DFT results

At the MACE-MPA-0 (machine-learned potential) level, a neutral vacant Cu site (VCu) in copper(II) sulfate (CuSO$_{4}$) in P$\bar{4}$2c, #112 (relative to the pure elements, supercell of 24 atoms) shows a ΔE$_{f}$ of 2.31 eV.

According to PBEsol, a neutral vacant Ru site (VRu) (site 1 of 4) in Ta$_{2}$WRu$_{9}$ in P4/mmm, #123 (relative to the pure elements, supercell of 48 atoms) has a ΔE$_{f}$ of 2.63 eV.